Relaxed structures from a DFT study of CH3OH adsorbed on Rh(211) precovered with 9.4 CO per nm²

They can include metastable forms and reference structures, such as a clean host or a free molecule. Learned potentials proposed many of the starting structures, and made any amorphous part.

A slab (C11H4O11Rh72), relaxed in rev-vdW-DF2 with the first 36 atoms held:
98
Lattice="10.4379 0 0 -2.0876 10.227 0 0 0 25" pbc="T T F"
Rh 9.394 0.852 6
Rh 7.307 2.557 6
Rh 5.219 4.261 6
Rh 3.131 5.966 6
Rh 1.044 7.67 6
Rh -1.044 9.375 6
Rh 3.479 0 6.778
Rh 1.392 1.704 6.778
Rh -0.696 3.409 6.778
Rh 7.654 5.114 6.778
Rh 5.567 6.818 6.778
Rh 3.479 8.523 6.778
Rh 5.915 0.852 7.556
Rh 3.827 2.557 7.556
Rh 1.74 4.261 7.556
Rh -0.348 5.966 7.556
Rh 8.002 7.67 7.556
Rh 5.915 9.375 7.556
Rh 0 0 8.334
Rh 8.35 1.704 8.334
Rh 6.263 3.409 8.334
Rh 4.175 5.114 8.334
Rh 2.088 6.818 8.334
Rh 0 8.523 8.334
Rh 2.436 0.852 9.112
Rh 0.348 2.557 9.112
Rh 8.698 4.261 9.112
Rh 6.611 5.966 9.112
Rh 4.523 7.67 9.112
Rh 2.436 9.375 9.112
Rh 6.959 0 9.89
Rh 4.871 1.704 9.89
Rh 2.783 3.409 9.89
Rh 0.696 5.114 9.89
Rh -1.392 6.818 9.89
Rh 6.959 8.523 9.89
Rh 9.383 0.838 10.648
Rh 3.126 5.962 10.643
Rh 1.041 7.668 10.625
Rh -1.049 9.367 10.632
Rh 7.299 2.546 10.655
Rh 5.21 4.251 10.653
Rh 1.376 1.686 11.397
Rh 9.725 3.393 11.408
Rh 7.643 5.102 11.419
Rh 5.558 6.806 11.413
Rh 3.457 8.517 11.432
Rh 1.386 10.218 11.418
Rh 5.925 0.841 12.213
Rh 3.835 2.571 12.199
Rh 1.74 4.274 12.192
Rh -0.35 5.951 12.191
Rh 8.005 7.665 12.191
Rh 5.925 9.375 12.211
Rh 2.051 6.825 12.971
Rh 0.013 8.516 12.961
Rh 8.354 1.663 13.079
Rh 6.241 3.376 13.05
Rh 4.132 5.101 13.064
Rh -2.04 10.216 13.092
Rh 2.447 0.852 13.69
Rh 0.378 2.553 13.726
Rh 4.476 7.678 13.737
Rh 8.695 4.222 13.828
Rh 6.572 5.947 13.828
Rh 2.395 9.311 13.794
Rh 4.857 1.646 14.54
Rh -1.356 6.805 14.518
Rh 2.74 3.373 14.572
Rh 0.748 5.166 14.582
Rh 6.968 8.526 14.617
Rh 4.829 10.205 14.603
C 9.139 2.443 14.873
C 6.909 4.198 14.889
C 4.662 5.99 14.85
C -1.897 9.75 15.018
O 1.661 8.825 15.848
C 3.402 2.008 15.903
C 7.636 7.081 15.927
O 9.037 2.141 16.016
O 6.679 3.942 16.02
O 4.43 5.807 16.001
C -0.1 6.332 16.014
O -1.246 10.02 15.969
C 6.079 1.132 16.062
C 1.82 4.338 16.099
C 5.807 9.28 16.116
H 0.929 9.422 16.107
H 3.197 7.774 16.734
O 3.106 1.573 16.954
O 7.395 6.71 17.008
C 2.447 8.511 17.037
O 0.014 6.583 17.149
O 6.193 1.341 17.203
O 1.864 4.355 17.263
O 5.749 9.182 17.277
H 2.926 9.409 17.441
H 1.775 8.068 17.782

A slab (C11H4O11Rh72), relaxed in rev-vdW-DF2 with the first 36 atoms held:
98
Lattice="10.4379 0 0 -2.0876 10.227 0 0 0 25" pbc="T T F"
Rh 9.394 0.852 6
Rh 7.307 2.557 6
Rh 5.219 4.261 6
Rh 3.131 5.966 6
Rh 1.044 7.67 6
Rh -1.044 9.375 6
Rh 3.479 0 6.778
Rh 1.392 1.704 6.778
Rh -0.696 3.409 6.778
Rh 7.654 5.114 6.778
Rh 5.567 6.818 6.778
Rh 3.479 8.523 6.778
Rh 5.915 0.852 7.556
Rh 3.827 2.557 7.556
Rh 1.74 4.261 7.556
Rh -0.348 5.966 7.556
Rh 8.002 7.67 7.556
Rh 5.915 9.375 7.556
Rh 0 0 8.334
Rh 8.35 1.704 8.334
Rh 6.263 3.409 8.334
Rh 4.175 5.114 8.334
Rh 2.088 6.818 8.334
Rh 0 8.523 8.334
Rh 2.436 0.852 9.112
Rh 0.348 2.557 9.112
Rh 8.698 4.261 9.112
Rh 6.611 5.966 9.112
Rh 4.523 7.67 9.112
Rh 2.436 9.375 9.112
Rh 6.959 0 9.89
Rh 4.871 1.704 9.89
Rh 2.783 3.409 9.89
Rh 0.696 5.114 9.89
Rh -1.392 6.818 9.89
Rh 6.959 8.523 9.89
Rh 9.404 0.854 10.626
Rh 7.291 2.548 10.637
Rh 5.216 4.259 10.639
Rh 1.029 7.66 10.644
Rh -1.037 9.375 10.643
Rh 3.13 5.96 10.661
Rh 1.38 1.697 11.448
Rh 9.732 3.4 11.414
Rh 7.639 5.099 11.418
Rh 5.565 6.8 11.427
Rh 3.461 8.509 11.429
Rh 1.383 10.203 11.462
Rh 5.895 0.849 12.192
Rh 3.81 2.563 12.205
Rh 1.726 4.237 12.212
Rh -0.345 5.961 12.195
Rh 8.002 7.659 12.197
Rh 5.938 9.395 12.17
Rh 8.321 1.704 12.952
Rh 6.261 3.411 12.98
Rh 0.016 8.498 12.985
Rh 8.331 10.2 12.959
Rh 4.141 5.082 13.137
Rh 2.076 6.793 13.113
Rh 8.671 4.233 13.681
Rh 4.548 7.694 13.685
Rh 2.383 0.764 13.848
Rh 2.418 9.382 13.809
Rh 0.226 2.464 13.867
Rh 6.611 5.893 13.861
Rh 6.973 0.04 14.509
Rh 4.919 1.776 14.548
Rh 6.983 8.532 14.539
Rh 2.738 3.339 14.574
Rh 0.621 5.059 14.55
Rh -1.347 6.866 14.57
C 3.46 6.31 14.655
C 9.959 2.062 15.527
C 1.973 0.414 15.608
C 6.466 5.418 15.642
C 6.476 1.495 15.825
O 3.337 6.262 15.856
C 4.06 2.871 16.027
C 0.036 6.4 15.956
C 8.24 8.012 16.027
O 2.169 8.775 15.95
C 5.726 9.176 15.984
C 1.573 4.071 16.065
H 2.461 7.84 16.059
O 9.604 1.826 16.596
O 1.716 0.259 16.72
O 6.866 1.945 16.83
O 6.396 5.157 16.76
O 0.387 6.724 17.023
H 4.34 0.273 17.099
O 5.532 8.97 17.121
O 4.223 3.08 17.165
O 1.426 3.93 17.214
O 8.369 8.198 17.172
C 2.334 9.42 17.244
H 3.316 9.177 17.666
H 1.528 9.072 17.905

A slab (C11H4O11Rh72), relaxed in rev-vdW-DF2 with the first 36 atoms held:
98
Lattice="10.4379 0 0 -2.0876 10.227 0 0 0 25" pbc="T T F"
Rh 9.394 0.852 6
Rh 7.307 2.557 6
Rh 5.219 4.261 6
Rh 3.131 5.966 6
Rh 1.044 7.67 6
Rh -1.044 9.375 6
Rh 3.479 0 6.778
Rh 1.392 1.704 6.778
Rh -0.696 3.409 6.778
Rh 7.654 5.114 6.778
Rh 5.567 6.818 6.778
Rh 3.479 8.523 6.778
Rh 5.915 0.852 7.556
Rh 3.827 2.557 7.556
Rh 1.74 4.261 7.556
Rh -0.348 5.966 7.556
Rh 8.002 7.67 7.556
Rh 5.915 9.375 7.556
Rh 0 0 8.334
Rh 8.35 1.704 8.334
Rh 6.263 3.409 8.334
Rh 4.175 5.114 8.334
Rh 2.088 6.818 8.334
Rh 0 8.523 8.334
Rh 2.436 0.852 9.112
Rh 0.348 2.557 9.112
Rh 8.698 4.261 9.112
Rh 6.611 5.966 9.112
Rh 4.523 7.67 9.112
Rh 2.436 9.375 9.112
Rh 6.959 0 9.89
Rh 4.871 1.704 9.89
Rh 2.783 3.409 9.89
Rh 0.696 5.114 9.89
Rh -1.392 6.818 9.89
Rh 6.959 8.523 9.89
Rh 9.383 0.838 10.648
Rh 3.126 5.962 10.643
Rh 1.041 7.668 10.625
Rh -1.049 9.367 10.632
Rh 7.299 2.546 10.655
Rh 5.21 4.25 10.653
Rh 1.376 1.686 11.397
Rh 9.725 3.393 11.408
Rh 7.642 5.102 11.419
Rh 5.558 6.806 11.413
Rh 3.457 8.517 11.432
Rh 1.386 10.218 11.419
Rh 5.925 0.841 12.214
Rh 3.835 2.571 12.199
Rh 1.74 4.274 12.192
Rh -0.35 5.951 12.191
Rh 8.005 7.664 12.191
Rh 5.925 9.375 12.211
Rh 2.052 6.824 12.971
Rh 0.013 8.515 12.961
Rh 8.354 1.662 13.08
Rh 6.241 3.376 13.051
Rh 4.132 5.101 13.065
Rh -2.039 10.216 13.091
Rh 2.447 0.852 13.691
Rh 0.378 2.553 13.726
Rh 4.476 7.678 13.736
Rh 8.695 4.222 13.828
Rh 6.572 5.947 13.828
Rh 2.395 9.311 13.793
Rh 4.856 1.646 14.541
Rh -1.356 6.805 14.518
Rh 2.74 3.372 14.572
Rh 0.748 5.165 14.581
Rh 6.969 8.527 14.618
Rh 4.83 10.205 14.603
C 9.14 2.444 14.873
C 6.908 4.199 14.889
C 4.662 5.992 14.851
C -1.892 9.747 15.016
O 1.667 8.817 15.847
C 3.404 2.01 15.906
C 7.636 7.08 15.927
O 9.039 2.141 16.016
O 6.679 3.943 16.021
O 4.429 5.809 16.002
C -0.099 6.333 16.013
O -1.238 10.015 15.966
C 6.08 1.132 16.062
C 1.82 4.338 16.098
C 5.814 9.288 16.117
H 0.92 9.396 16.103
H 3.236 7.814 16.731
O 3.109 1.577 16.957
O 7.395 6.711 17.008
C 2.455 8.517 17.038
O 0.015 6.585 17.148
O 6.194 1.342 17.203
O 1.864 4.356 17.263
O 5.761 9.195 17.279
H 2.894 9.428 17.46
H 1.795 8.035 17.771

A slab (C11H4O11Rh72), relaxed in rev-vdW-DF2 with the first 36 atoms held:
98
Lattice="10.4379 0 0 -2.0876 10.227 0 0 0 25" pbc="T T F"
Rh 9.394 0.852 6
Rh 7.307 2.557 6
Rh 5.219 4.261 6
Rh 3.131 5.966 6
Rh 1.044 7.67 6
Rh -1.044 9.375 6
Rh 3.479 0 6.778
Rh 1.392 1.704 6.778
Rh -0.696 3.409 6.778
Rh 7.654 5.114 6.778
Rh 5.567 6.818 6.778
Rh 3.479 8.523 6.778
Rh 5.915 0.852 7.556
Rh 3.827 2.557 7.556
Rh 1.74 4.261 7.556
Rh -0.348 5.966 7.556
Rh 8.002 7.67 7.556
Rh 5.915 9.375 7.556
Rh 0 0 8.334
Rh 8.35 1.704 8.334
Rh 6.263 3.409 8.334
Rh 4.175 5.114 8.334
Rh 2.088 6.818 8.334
Rh 0 8.523 8.334
Rh 2.436 0.852 9.112
Rh 0.348 2.557 9.112
Rh 8.698 4.261 9.112
Rh 6.611 5.966 9.112
Rh 4.523 7.67 9.112
Rh 2.436 9.375 9.112
Rh 6.959 0 9.89
Rh 4.871 1.704 9.89
Rh 2.783 3.409 9.89
Rh 0.696 5.114 9.89
Rh -1.392 6.818 9.89
Rh 6.959 8.523 9.89
Rh 9.389 0.853 10.647
Rh 7.3 2.547 10.637
Rh 5.222 4.261 10.645
Rh 1.039 7.662 10.639
Rh -1.048 9.376 10.648
Rh 3.131 5.964 10.652
Rh 1.382 1.699 11.415
Rh 9.724 3.396 11.433
Rh 7.648 5.097 11.432
Rh 5.562 6.813 11.424
Rh 3.457 8.511 11.44
Rh 1.377 10.212 11.415
Rh 5.905 0.838 12.185
Rh 3.824 2.588 12.193
Rh 1.734 4.257 12.208
Rh -0.355 5.952 12.198
Rh 8.003 7.668 12.207
Rh 5.938 9.373 12.204
Rh 8.319 1.693 12.96
Rh 6.259 3.381 12.954
Rh 2.071 6.827 12.991
Rh 0.012 8.506 12.978
Rh 4.154 5.095 13.089
Rh 8.335 10.194 13.09
Rh 2.445 0.843 13.717
Rh 0.298 2.523 13.844
Rh 6.601 5.914 13.841
Rh 4.506 7.678 13.75
Rh 2.415 9.346 13.783
Rh 8.659 4.205 13.933
Rh 6.973 0.043 14.544
Rh 4.905 1.712 14.512
Rh 2.776 3.401 14.578
Rh 0.765 5.187 14.574
Rh -1.327 6.893 14.563
Rh 6.951 8.526 14.588
C 0.752 0.716 14.867
C 4.755 5.975 14.877
C 9.538 3.057 15.369
C 7.382 4.854 15.373
C 6.342 1.441 15.898
O 1.738 8.961 15.856
O 0.709 0.398 16.014
C 3.603 2.192 15.972
O 4.486 5.835 16.026
C 0.073 6.465 15.976
C 1.915 4.41 16.091
C 8.112 7.812 16.085
C 5.876 9.396 16.068
H 0.976 9.532 16.082
O 9.408 2.802 16.503
O 7.169 4.69 16.51
H 3.308 8.023 16.801
O 6.632 1.84 16.955
C 2.568 8.793 17.042
O 3.396 1.824 17.066
O 0.303 6.758 17.082
O 8.148 7.815 17.249
O 5.788 9.363 17.233
O 1.964 4.469 17.253
H 3.058 9.735 17.314
H 1.926 8.444 17.86

A slab (C11H4O11Rh72), relaxed in rev-vdW-DF2 with the first 36 atoms held:
98
Lattice="10.4379 0 0 -2.0876 10.227 0 0 0 25" pbc="T T F"
Rh 9.394 0.852 6
Rh 7.307 2.557 6
Rh 5.219 4.261 6
Rh 3.131 5.966 6
Rh 1.044 7.67 6
Rh -1.044 9.375 6
Rh 3.479 0 6.778
Rh 1.392 1.704 6.778
Rh -0.696 3.409 6.778
Rh 7.654 5.114 6.778
Rh 5.567 6.818 6.778
Rh 3.479 8.523 6.778
Rh 5.915 0.852 7.556
Rh 3.827 2.557 7.556
Rh 1.74 4.261 7.556
Rh -0.348 5.966 7.556
Rh 8.002 7.67 7.556
Rh 5.915 9.375 7.556
Rh 0 0 8.334
Rh 8.35 1.704 8.334
Rh 6.263 3.409 8.334
Rh 4.175 5.114 8.334
Rh 2.088 6.818 8.334
Rh 0 8.523 8.334
Rh 2.436 0.852 9.112
Rh 0.348 2.557 9.112
Rh 8.698 4.261 9.112
Rh 6.611 5.966 9.112
Rh 4.523 7.67 9.112
Rh 2.436 9.375 9.112
Rh 6.959 0 9.89
Rh 4.871 1.704 9.89
Rh 2.783 3.409 9.89
Rh 0.696 5.114 9.89
Rh -1.392 6.818 9.89
Rh 6.959 8.523 9.89
Rh 7.299 2.546 10.637
Rh 5.215 4.252 10.634
Rh 3.129 5.968 10.648
Rh 1.038 7.668 10.643
Rh -1.043 9.37 10.64
Rh 9.394 0.852 10.651
Rh 1.386 1.697 11.424
Rh 9.735 3.395 11.414
Rh 7.646 5.104 11.386
Rh 5.559 6.809 11.407
Rh 3.468 8.514 11.42
Rh 1.378 10.215 11.417
Rh 5.914 0.858 12.213
Rh 3.839 2.557 12.204
Rh 1.727 4.268 12.195
Rh -0.34 5.967 12.193
Rh 8.007 7.683 12.194
Rh 5.922 9.369 12.196
Rh 6.264 3.403 12.931
Rh -0.003 8.522 12.975
Rh 8.3 1.692 13.079
Rh 4.167 5.058 13.054
Rh 2.04 6.798 13.08
Rh 8.346 10.18 13.062
Rh 8.664 4.265 13.743
Rh 6.624 5.922 13.741
Rh 2.442 0.822 13.836
Rh 0.296 2.518 13.837
Rh 4.499 7.616 13.827
Rh 2.408 9.375 13.785
Rh 2.719 3.411 14.51
Rh 9.045 6.788 14.55
Rh 4.89 10.168 14.545
Rh 0.674 5.11 14.597
Rh 6.932 8.495 14.569
Rh 4.907 1.734 14.672
C 4.882 5.848 14.819
C 0.665 0.639 14.867
C 8.912 2.57 14.873
C 2.644 7.637 14.867
C 3.155 1.82 15.741
C 5.476 0.17 15.861
O 0.449 0.354 15.996
O 8.695 2.401 16.028
O 4.755 5.536 15.976
C 7.657 7.221 15.962
O 2.435 7.415 16.012
C 1.885 4.368 16.07
C -0.216 6.199 16.081
C 6.045 9.53 16.078
O 5.83 3.077 16.187
H 5.367 3.952 16.152
O 2.885 1.537 16.852
O 3.104 10.03 16.937
O 7.371 6.859 17.037
O 2.026 4.426 17.224
O -0.131 6.361 17.23
O 6.125 9.667 17.232
C 5.997 2.745 17.595
H 6.76 1.965 17.662
H 5.05 2.4 18.031
H 6.348 3.652 18.106

A slab (C10O10Rh72), relaxed in rev-vdW-DF2 with the first 36 atoms held:
92
Lattice="10.4379 0 0 -2.0876 10.227 0 0 0 25" pbc="T T F"
Rh 9.394 0.852 6
Rh 7.307 2.557 6
Rh 5.219 4.261 6
Rh 3.131 5.966 6
Rh 1.044 7.67 6
Rh -1.044 9.375 6
Rh 3.479 0 6.778
Rh 1.392 1.704 6.778
Rh -0.696 3.409 6.778
Rh 7.654 5.114 6.778
Rh 5.567 6.818 6.778
Rh 3.479 8.523 6.778
Rh 5.915 0.852 7.556
Rh 3.827 2.557 7.556
Rh 1.74 4.261 7.556
Rh -0.348 5.966 7.556
Rh 8.002 7.67 7.556
Rh 5.915 9.375 7.556
Rh 0 0 8.334
Rh 8.35 1.704 8.334
Rh 6.263 3.409 8.334
Rh 4.175 5.114 8.334
Rh 2.088 6.818 8.334
Rh 0 8.523 8.334
Rh 2.436 0.852 9.112
Rh 0.348 2.557 9.112
Rh 8.698 4.261 9.112
Rh 6.611 5.966 9.112
Rh 4.523 7.67 9.112
Rh 2.436 9.375 9.112
Rh 6.959 0 9.89
Rh 4.871 1.704 9.89
Rh 2.783 3.409 9.89
Rh 0.696 5.114 9.89
Rh -1.392 6.818 9.89
Rh 6.959 8.523 9.89
Rh 7.295 2.543 10.643
Rh 3.133 5.959 10.647
Rh 1.039 7.664 10.629
Rh -1.051 9.375 10.647
Rh 9.389 0.851 10.652
Rh 5.219 4.256 10.652
Rh 1.382 1.697 11.424
Rh 9.725 3.396 11.432
Rh 7.645 5.094 11.432
Rh 5.561 6.807 11.424
Rh 3.474 8.504 11.403
Rh 1.375 10.219 11.403
Rh 5.912 0.849 12.183
Rh 3.82 2.581 12.21
Rh 1.736 4.258 12.209
Rh -0.354 5.958 12.183
Rh 8 7.666 12.209
Rh 5.94 9.372 12.21
Rh 8.317 1.691 12.967
Rh 6.256 3.374 12.967
Rh 2.077 6.838 12.977
Rh 0.022 8.516 12.977
Rh 4.144 5.087 13.091
Rh 8.331 10.191 13.091
Rh 2.442 0.821 13.747
Rh 4.491 7.67 13.747
Rh 2.421 9.357 13.686
Rh 0.297 2.528 13.838
Rh 6.592 5.91 13.838
Rh 8.667 4.222 13.924
Rh 6.934 0.006 14.545
Rh 4.882 1.682 14.545
Rh 2.767 3.399 14.595
Rh 0.767 5.21 14.551
Rh -1.312 6.907 14.551
Rh 6.952 8.504 14.595
C 0.713 0.732 14.881
C 4.75 5.958 14.881
C 9.547 3.086 15.368
C 7.377 4.858 15.368
C 0.416 6.902 15.628
C 6.317 1.345 15.945
O 0.626 0.437 16.026
C 3.636 2.263 16.035
O 4.478 5.814 16.026
C 5.665 9.128 16.034
C 1.891 4.465 16.085
C 8.172 7.859 16.085
O 0.943 7.546 16.448
O 9.411 2.84 16.501
O 7.163 4.676 16.501
O 6.62 1.716 17.006
O 3.466 1.99 17.156
O 1.896 4.577 17.243
O 8.28 7.886 17.243
O 5.432 8.907 17.156
